Simulation summary

Calculations on BH2 adsorbed on Rh(111) precovered with 1.3 acac per nm² (1.57 nm² cell, acac: acetylacetonate) with optB88-vdW//rev-vdW-DF2 (remark: the same calculation in rev-vdW-DF2 missed its lab check on clean surfaces; a bond is so stretched that an adsorbate may be little more than its pieces; the clean surface's cell may differ in width) yield an adsorption energy penalty vs. the clean surface (positive = weaker binding) of -0.02 eV.